DFT results

Task: estimate the a fit to the RPA's screening (on r²SCAN's bands) result for LaMoB<sub>4</sub> in Pbam, no. 55.
Answer: screening parameter 1.46 Å⁻¹

Q: What does r²SCAN+rVV10 give for Ca<sub>2</sub>SnO<sub>2</sub> in P4/nmm, no. 129?
A: The E<sub>form</sub> is -2.47 eV/atom.